Calculated properties

[WC] Sn2Ge4SeTe5 (P3m1, trigonal), Ag at the Sn position (AgSn) (3-fold site), 1 in 6 (remark: doubtful: it includes the strain energy of another functional's geometry): substitution energy = 0.84 eV
[WC] indium gallium arsenide (InGa2As3) (P31m, trigonal), Te at the As position (TeAs) (next to 4 Ga), 1 in 18: calculated E_gap (HOMO-LUMO) = 0.000 eV
[PBEsol] Ta2TiSi2Ge4 (C2, monoclinic): electronic density of states near the Fermi level (within about 0.4 eV) = 0.291 states/eV per atom, mixing enthalpy with respect to C222 TiTa2Ge6 and C222 TiTa2Si6 = 14.73 meV per atom
[HSE06] zirconium niobium nitride (ZrNbN) (P4/nmm, tetragonal), (1 0 0)-oriented surface, 4.9 Å film (remark: doubtful: it includes the strain energy of another functional's geometry): surface energy γ = 2.44 J/m2